S5 V2 [P2₁/m]; r²SCAN+D3(BJ); density ρ 3.097 g/cm3; average nearest-neighbor distance 2.150 angstrom; cell length a 7.507 angstrom; unit-cell edge length b 4.465 angstrom; lattice parameter c 8.394 angstrom; lattice parameter β (conventional cell) 91.98 °; vs measured: S5 V2 (phase not stated): density = 3 g/cm³ (specific gravity)
La2 Mn2 O3 S2 [I4/mmm]; r2SCAN meta-GGA (remark: not the ground state); density ρ 5.404 g/cm3; average nearest-neighbor distance 2.346 angstrom; cell length a 4.115 angstrom; lattice parameter c 18.14 angstrom; avg. NN distance at the Mn site (2 neighbors) 2.058 angstrom
N4 Ta1 V2 Zr1 [Pmm2]; r2SCAN meta-GGA; density ρ 8.816 g/cm3; average nearest-neighbor distance 2.136 angstrom; cell length a 2.904 angstrom; unit-cell edge length b 5.557 angstrom; lattice parameter c 5.020 angstrom; avg. NN distance at the Zr site (6 neighbors) 2.226 angstrom
Br4 Cl2 In1 Rb1 Sn1 [C2]; DFT (PBEsol); density ρ 3.592 g/cm3; average nearest-neighbor distance 2.714 angstrom; cell length a 7.118 angstrom; unit-cell edge length b 12.75 angstrom; lattice parameter c 7.235 angstrom; lattice parameter β (conventional cell) 92.75 °
Zr2VC3 [P-3m1]; r2SCAN meta-GGA; density ρ 6.415 g/cm3; average nearest-neighbor distance 2.244 angstrom; cell length a 3.210 angstrom; lattice parameter c 7.816 angstrom; avg. NN distance at the Zr site (6 neighbors) 2.314 angstrom
Cu2 Ge1 Pr2 Sn1 [P6̄m2]; DFT (PBEsol); density ρ 7.753 g/cm3; average nearest-neighbor distance 2.717 angstrom; cell length a 4.352 angstrom; lattice parameter c 7.837 angstrom; avg. NN distance at the Pr site (12 neighbors) 3.187 angstrom
L21 Co₂FeAl, -1.2% strain applied along the [001] axis; r2SCAN meta-GGA; density ρ 7.384 g/cm3; average nearest-neighbor distance 2.447 angstrom; distance from aluminum to the closest atom in its first coordination shell 2.447 angstrom; longest center-to-vertex distance in the Al coordination polyhedron 2.447 angstrom; average strain perpendicular to the loading direction 0.416 %
Au5 V1 [P4/mmm]; r2SCAN meta-GGA (remark: not the ground state; doubtful); density ρ 17.06 g/cm3; average nearest-neighbor distance 2.798 angstrom; cell length a 2.856 angstrom; lattice parameter c 12.36 angstrom; avg. NN distance at the Au site (12 neighbors) 2.896 angstrom
CdHg3S3Te [R3m]; r2SCAN meta-GGA; density ρ 6.929 g/cm3; average nearest-neighbor distance 2.592 angstrom; cell length a 8.582 angstrom; lattice parameter c 10.57 angstrom; mean interatomic distance between sulfur and its 4 nearest neighbouring atoms 2.590 angstrom
Ag5 Cr1 [Cmmm]; r2SCAN meta-GGA; density ρ 9.538 g/cm3; average nearest-neighbor distance 2.874 angstrom; cell length a 4.131 angstrom; unit-cell edge length b 12.28 angstrom; lattice parameter c 4.058 angstrom; avg. NN distance at the Ag site (12 neighbors) 2.896 angstrom
ordered MgCl₁.₅Br₀.₅ [Pmm2]; r²SCAN+D3(BJ); density ρ 2.411 g/cm3; average nearest-neighbor distance 2.377 angstrom; cell length a 3.927 angstrom; unit-cell edge length b 3.966 angstrom; lattice parameter c 10.39 angstrom; avg. NN distance at the Mg site (4 neighbors) 2.389 angstrom
Cd1 Hg1 Se1 Te1 [R3m]; DFT (PBEsol); density ρ 6.863 g/cm3; average nearest-neighbor distance 2.697 angstrom; cell length a 4.467 angstrom; lattice parameter c 21.83 angstrom; avg. NN distance at the Hg site (4 neighbors) 2.750 angstrom